Simulation summary

[an optimally tuned hybrid with spin-orbit coupling] Bi2S3 (#164): computed bandgap energy = 0.93 eV; vs experiment: Bi2S3 (Pnma): band gap 1.3 eV (direct)
[G0W0@r²SCAN] LuHfTaO6 (#9): minimum direct gap from r²SCAN-based G₀W₀ = 6.02 eV, difference between the direct and fundamental band gaps (G0W0 from r2SCAN) = 0.03 eV
[r2SCAN] NaAuS2 (#127): crystal density = 5.45 g/cm3, E_hull (compound itself excluded from the hull) = 53 meV/atom, E_coh per atom = 3.18 eV/atom
[r²SCAN+U] Mn2CrCl6 (#12) (remark: the magnetic order is undecided): largest site-resolved magnetic moment = 4.46 μB, magnetization = 0.00 T, energetic preference for ferromagnetism over the lowest-lying alternative ordering = -1 meV per magnetic atom
[r²SCAN+U] CaTi2O4 (#88): largest site-resolved magnetic moment = 0.68 μB, magnetization = 0.00 T, energetic preference for ferromagnetism over the lowest-lying alternative ordering = -18.6 meV per magnetic atom
[the learned potential PET-MAD, at its own relaxed structure and not DFT's] K4Ba3Bi3Se10 (#12): MLIP-relaxed volume = 32.92 Å^3/atom, formation energy after relaxation with a machine-learned potential only = -1.359 eV/atom, ΔE_hull from MLFF-only structural relaxation = 41 meV/atom
[r²SCAN+rVV10] Sb2Se2S (#166): average volume per atom = 26.2 Å^3/atom
[derived from G0W0@HSE06] Ca3SbCl3 (#221): G₀W₀ quasiparticle gap opening relative to HSE06 = 1.31 eV
[r2SCAN] Ti2MnFeCo4 (P4mm): largest site-resolved magnetic moment = 3.47 μB, magnetization = 1.27 T, Fermi-level spin polarization magnitude = 65 %, energetic preference for ferromagnetism over the lowest-lying alternative ordering = 11 meV per magnetic atom
[r2SCAN] Nb2CH (#156): bulk modulus = 220 GPa
[HSE06] MgCdZn2Te4 (#82): computed smallest direct gap = 2.32 eV
[PBE] VNiB2 (#62): elastic shear modulus = 155 GPa, E = 388 GPa